Simulation summary

Hf2LuCaN4 (No. 166) by r2SCAN meta-GGA → minimum ħω_p over polarizations 3.65 eV, ratio of the second-largest to the largest principal plasma energy 1, flat-surface solar absorptance 49 %, visible light transmittance of a film 10 nm thick 95 %, plasmonic FOM (−Re ε/Im ε) at 633 nm 0.00, power reflection coefficient at 633 nm 11 %
Mo11Zn5Li6N22 (No. 156) by r²SCAN+rVV10 → minimum ħω_p over polarizations 0.00 eV, ratio of the second-largest to the largest principal plasma energy 1, flat-surface solar absorptance 66 %, visible light transmittance of a film 10 nm thick 49 %, plasmonic FOM (−Re ε/Im ε) at 633 nm 0.00, power reflection coefficient at 633 nm 31 %